Simulation summary

the gas-phase dissociative ionization e⁻ + OsMe2 → OsMe⁺ + CH3 + 2 e⁻ was studied in r2SCAN-D4//ωB97X-D3(BJ) (remark: not checked against measurements), where its thermochemical threshold at 0 K equals 10.50 eV. dissociative electron ionisation of an isolated N2H molecule into N2⁺, atomic hydrogen and 2 outgoing electrons (parent molecule: diazenyl radical) was studied in ωB97M-V//ωB97X-D3(BJ) (remark: not checked against measurements; unsure, as CCSD(T) disagrees; the neutral has a lower form), where its thermochemical threshold at 0 K equals 15.66 eV.